Calculated properties

1. Cd<sub>3</sub>Hg<sub>3</sub>S<sub>3</sub>Se<sub>2</sub>Te [Cm, #8]: SevenNet-l3i5 (machine-learned potential) heat of formation -0.38 eV/atom
2. C<sub>5</sub>MoSi<sub>2</sub>Ta<sub>2</sub> [P3m1, #156], P3m1 order with 0% unlike pairs: r²SCAN heat of formation -0.03 eV/atom
3. AlCuF<sub>5</sub> [Immm, #71]: TM (remark: doubtful: it includes the strain energy of another functional's geometry) heat of formation -2.71 eV/atom
4. CuGaHg<sub>2</sub>SSe<sub>3</sub> [Cc, #9]: PBEsol heat of formation -0.35 eV/atom
5. F<sub>6</sub>NPdS<sub>2</sub> [Cmmm, #65]: SevenNet-0 (machine-learned potential) (remark: doubtful: it includes the strain energy of another functional's geometry) heat of formation -0.86 eV/atom
6. CrO<sub>4</sub>V [Cmmm, #65]: r²SCAN heat of formation -2.45 eV/atom
7. Co<sub>2</sub>S<sub>2</sub>SeSn [C2/m, #12]: vdW-DF2 (remark: doubtful: it includes the strain energy of another functional's geometry) heat of formation -0.21 eV/atom
8. Ag5F4Br [I4/m]: HSE06 (remark: doubtful: it includes the strain energy of another functional's geometry) heat of formation -0.97 eV/atom
9. C10H7Sb3 [P-1]: PET-OMat-S+D3(BJ) (machine-learned potential) (remark: doubtful: it relaxed to a cell whose proportions differ from the given one's by over 8%) heat of formation 0.38 eV/atom
10. BiFeGa<sub>2</sub>O<sub>6</sub> [R3, #146]: LDA (remark: not the ground state; doubtful: it includes the strain energy of another functional's geometry) heat of formation -1.70 eV/atom
11. F<sub>3</sub>PdTl [Pm-3m, #221]: r²SCAN heat of formation -1.60 eV/atom
12. CdNbO3 [R-3]: r²SCAN (remark: doubtful: it includes the strain energy of another functional's geometry) heat of formation -2.21 eV/atom
13. CdPd<sub>2</sub>Zn [Fm-3m, #225]: PBEsol heat of formation -0.44 eV/atom
14. Ga<sub>4</sub>NbRh<sub>6</sub>Ti [Cmmm, #65]: PET-MAD-S 1.6 (machine-learned potential) heat of formation -0.72 eV/atom
15. AlBiF<sub>6</sub> [R-3, #148]: PBEsol heat of formation -2.98 eV/atom
16. PtIrNi [P3m1]: vdW-DF-C09 (remark: doubtful: it includes the strain energy of another functional's geometry) heat of formation 0.08 eV/atom